When Hf3PtSe8 in P-3m1, no. 164 (+1.6% (0001) biaxial strain, out-of-plane dimension fixed) is calculated with r2SCAN+D3(BJ) (remark: without LO-TO splitting), the maximum zone-center phonon frequency (no LO-TO splitting) is 230 1/cm.
We ran PET-OMat-S+D3(BJ) (machine-learned potential) on HgCd5S3Se3 in P3m1, no. 156 (remark: without LO-TO splitting) and found that its maximum zone-center phonon frequency (no LO-TO splitting) is 282 1/cm.
When CSe2 in C2/c is calculated with r2SCAN+D3(BJ) (remark: without LO-TO splitting), the maximum zone-center phonon frequency (no LO-TO splitting) is 1292 1/cm.
We ran GGA-PBEsol on ZrPd in P4/nmm, no. 129 (remark: without LO-TO splitting) and found that its maximum zone-center phonon frequency (no LO-TO splitting) is 212 1/cm.